First-principles data

Compound  Case  Method  Average Ce–O(carboxyl) bond length [Å]  Mean cerium–oxygen distance for inner-sphere water ligands [Å]  Number of hydrogen bonds donated to outer-sphere water molecules  Number of H-bonds accepted from outer-shell waters
aqueous [Ce(C2O4)(H2O)7]⁺ ion  capped square antiprismatic, doublet, ligand bound by 2 carboxyl O; ligand, in any protonation state: oxalate  B3LYP-D4/C-PCM with 12 explicit outer waters  2.518  2.652  14  10